First-principles data

formula & symmetry & system & theory & remark & result \\
\hline
gas-phase dissociative ionization e⁻ + SiF2(NEtMe) → SiF(NEtMe) + F⁺ + 2 e⁻ & - & - & PBE0-D3(BJ)//ωB97X-D3(BJ) & not checked against measurements & minimum energy thermochemically required for the reaction at 0 K 21.91 eV \\
Mo(110)-(2×1) with 0.5 ML of O in threefold hollow sites & - & C atom (bonded to 3 H and N; C-N 1.48 Å; one of 5 alike) of intact adsorbed HfCp(NMe2)3, coverage 0.89 × 10¹⁴ cm⁻² & PBEsol ΔSCF on r2SCAN+rVV10 geometries & its lab check passed, but had no case like this; at best metastable, as a reacted form is lower & C 1s binding energy (referenced to the Fermi level, calibrated to one measured line) 285.10 eV \\
a-Si$_{3}$N$_{4}$ surface bearing 4.3 NH$_{2}$ groups and 4.3 NH groups per nm² & - & reaction N-H* + SiH(NMe2)3 → N-SiH(NMe2)2* + HNMe2 (SiH(NMe2)3 = tris(dimethylamino)silane), 1.16 nm² of surface per supercell & r2SCAN+rVV10 & this method missed its lab check on barriers; its edge-sharing tetrahedra may be unusually reactive; one patch of a glass that a learned potential made; the adsorbed and transition states count from slightly different forms of the surface; the slab has a lower form & ΔE‡ (from the adsorbed state) 1.28 eV \\
monoclinic HfO$_{2}$ & P2$_{1}$/c, monoclinic & native Hf interstitial, charge +3, spin 1/2, about C1 symmetry, nucleus: Hf with 7 O at 2.00 to 2.33 Å and 1 Hf at 2.56 Å, 2.56 Å from the atom with the most spin & DD-PBE0 on HSE06 geometries & hardly checked against measurements for such a metal; the orbital term is left out, and may be large; the isotropic part lacks core polarization & isotropic component of the ¹⁷⁷Hf hyperfine tensor 20.7 MHz; axial hyperfine constant b of hafnium-177 with A∥ = a + 2b 14.3 MHz \\
amorphous SiO$_{2}$ bearing 4.1 OH groups per square nanometer & - & C atom (in C6H16NSi; bonded to 3 H and Si; one of 2 alike) of the adsorbed product of the step O-H* + SiMe3(NEt2) → O-SiMe2(NEt2)* + CH4, coverage 0.69 × 10¹⁴ cm⁻² & r2SCAN on r2SCAN+rVV10 geometries & one small patch, and a learned potential made the glass; the surface is metastable, as it has a lower form; the product may have lower forms & C Bader charge (ground state) -0.73 e; Q$_{Bader}$ of C (final state, incl. core-hole charge) -1.40 e; change in adsorbate Bader electron population from the ground state to the core-hole state (overestimates electron transfer) 0.07; initial-state C 1s CLS range over like atoms (max − min) 0.09 eV \\
a-In–Ga–Zn–O with cation ratio In:Ga:Zn = 1:1:4 & - & Zn atom (bonded to 4 O at 1.95 to 2.05 Å), sample 1, generated by quenching, no defect introduced & r²SCAN & such values missed their lab check; a learned potential made the glass & ⁶⁷Zn quadrupole coupling constant (C_Q) 18.8 MHz; quadrupole asymmetry parameter η 0.20 \\
Pca2_1 ZrO$_{2}$ (001) slab in vacuum (8 cation layers) & - & polar c axis, 27 Å² surface cell with 2 H$_{2}$O adsorbed per face and 1 H⁺ moved from the P+ face to the P− face & LDA on r2SCAN+rVV10 geometries & not checked against measurements; sensitive to the arrangement of H & difference in vacuum energy level, positively poled face minus negatively poled face 0.57 eV \\
a free-standing (10-10) film of 12 cation layers cut from α (corundum, R-3c) Al2O3 & - & indexed on a 4.8 × 4.8 × 13.0 Å cell, at +2% biaxial strain, bare & r2SCAN+rVV10 & this method missed its lab check & percent change in the distance between cation planes 1 and 2 with respect to the bulk (counting inward from each surface and averaging the two) -31.8 %; percent change in the distance between cation planes 2 and 3 with respect to the bulk (counting inward from each surface and averaging the two) 16.4 %; percent change in the distance between cation planes 3 and 4 with respect to the bulk (counting inward from each surface and averaging the two) -5.8 %; percent change in the distance between cation planes 4 and 5 with respect to the bulk (counting inward from each surface and averaging the two) 2.4 %; percent change in the distance between cation planes 5 and 6 with respect to the bulk (counting inward from each surface and averaging the two) -1.4 %; percent change in the distance between cation planes 6 and 7 with respect to the bulk (counting inward from each surface and averaging the two) 1.0 % \\